{"formula": "BiInS2", "sg": "P21/c", "xc": "HSE06", "formation energy per atom [eV per atom]": -0.4}
{"formula": "Sc2In", "sg": "P63/mmc", "xc": "r2SCAN", "formation energy per atom [eV per atom]": -0.5}
{"formula": "Sc6IrSb2", "sg": "P-62m", "xc": "r²SCAN+rVV10", "formation energy per atom [eV per atom]": -0.9}
{"formula": "chalcopyrite-type NaPN2", "xc": "r²SCAN+rVV10", "formation energy per atom [eV per atom]": -0.9}
{"formula": "LiIn2PSe2", "sg": "Cc", "xc": "HSE06", "formation energy per atom [eV per atom]": -0.7}
{"formula": "RbPt2S3", "sg": "R-3m", "xc": "HSE06", "formation energy per atom [eV per atom]": -0.8}
{"formula": "Lu12Ta3ReO28", "sg": "C2", "xc": "r2SCAN", "formation energy per atom [eV per atom]": -3.5}
{"formula": "Cu8Be15PdGa8Te32", "sg": "P-4", "xc": "HSEsol", "formation energy per atom [eV per atom]": -0.4}
{"formula": "Re2Fe7", "sg": "C2/m", "xc": "r2SCAN", "formation energy per atom [eV per atom]": 0.1}
{"formula": "NbPd9Cd2", "sg": "P4/mmm", "xc": "r2SCAN", "formation energy per atom [eV per atom]": -0.3}
{"formula": "KGe2V3O9", "sg": "P63/mmc", "xc": "r²SCAN+U", "formation energy per atom [eV per atom]": -2.3}
{"formula": "Mg2TiO4", "sg": "P4322", "xc": "r2SCAN", "formation energy per atom [eV per atom]": -3.2, "lab value": "Mg2TiO4 (Fd-3m): formation enthalpy -2163.3 kJ/mol (298 K)"}
{"formula": "Ti2C", "sg": "I41/amd", "xc": "r2SCAN", "formation energy per atom [eV per atom]": -0.7}
{"formula": "LaPd2Ge3", "sg": "I4/mmm", "xc": "r2SCAN", "formation energy per atom [eV per atom]": -0.7}
{"formula": "HfCoGe", "sg": "Pnma", "xc": "r2SCAN", "formation energy per atom [eV per atom]": -0.6}
{"formula": "ZnAlAsS", "sg": "Pca21", "xc": "r2SCAN", "formation energy per atom [eV per atom]": -0.8}